Computed values

tetragonal RuFe2Al3 (P4/mmm, tetragonal), (110)-oriented surface, 4.1 Å thick film by PBEsol => surface energy γ 2.18 J m-2
tetragonal TiSiO4 (titanium orthosilicate) (P-421m, tetragonal), (001)-oriented surface, 17.1 Å thick film by HSE06 => surface energy γ 2.27 J m-2
cubic RuFeRhGa (F-43m, cubic), (110)-oriented surface, 8.4 Å thick film by HSE06 (remark: doubtful: it includes the strain energy of another functional's geometry) => surface energy γ 2.33 J m-2
rhombohedral YAu4Zn3 (R-3m, rhombohedral), (10-10)-oriented surface, 3.8 Å thick film by PET-MAD-S 1.6 (machine-learned potential) => surface energy γ 1.09 J m-2
monoclinic CrP2 (chromium diphosphide) (C2/m, monoclinic), (100)-oriented surface, 14.1 Å thick film by HSE03 (remark: doubtful: it includes the strain energy of another functional's geometry) => surface energy γ 1.69 J m-2
tetragonal Rh2CoAl3 (P4/mmm, tetragonal), (101)-oriented surface, 11.1 Å thick film by r²SCAN (remark: doubtful) => surface energy γ 2.70 J m-2
tetragonal barium tungstate, (001)-oriented surface, 12.5 Å thick film by r²SCAN => surface energy γ 0.45 J m-2
tetragonal Nb4Mo3Cr (P4/mmm, tetragonal), (110)-oriented surface, 4.5 Å thick film by PBEsol => surface energy γ 2.80 J m-2